DFT results

1. amorphous HfF4 (a-HfF4), ligand transfer F* + AlCl(CH3)2 → Cl* + AlF(CH3)2, which hands Cl to a top Hf atom (originally bonded to 6 F), 1.39 nm² cell: r2SCAN+rVV10 (remark: one site of one small amorphous model) Cl-Hf distance at the transition state (a bond that the reaction forms) 2.37 Å, Al-F distance at the transition state (a bond that the reaction forms) 3.03 Å, Al-Cl distance at the transition state (a bond that the reaction breaks) 3.52 Å, F-Hf distance at the transition state (a bond that the reaction breaks) 1.92 Å, lower bound on the transition state's imaginary frequency 63 cm-1
2. fluorinated (-111) surface of monoclinic HfO2 with 18.3 F atoms per nm², ligand transfer F* + GaCl3 → Cl* + GaFCl2, which hands Cl to a top Hf atom (originally bonded to 5 F and 3 O), 1.31 nm² cell: r2SCAN+rVV10 (remark: other bonds change too; the starting site has a lower form; the surface is metastable, as it has a lower form) Cl-Hf distance at the transition state (a bond that the reaction forms) 2.44 Å, Ga-F distance at the transition state (a bond that the reaction forms) 1.91 Å, Ga-Cl distance at the transition state (a bond that the reaction breaks) 2.79 Å, lower bound on the transition state's imaginary frequency 58 cm-1